PBE+D3(BJ) gives rubidium fluorosulfite(001) (P21/m) (6.8 Å thick film) (remark: doubtful: it includes the strain energy of another functional's geometry) a surface formation energy of 0.17 J/m^2.